DFT results

clean AlN(10-10) surface, surface N atom (bonded to 3 Al, and to Hf of the adsorbate; 0.1 Å above the adsorbate-free surface's top heavy atom) beside intact adsorbed Hf(NEtMe)4, coverage 0.59 per nm² by r²SCAN+rVV10 (remark: partly dissociated, with a bond stretched by over 18%; at best metastable, as a reacted form is lower) → shortest bond length N-Al 1.83 Å, longest bond length N-Al 1.99 Å, bond length N-Hf (to the adsorbate) 2.32 Å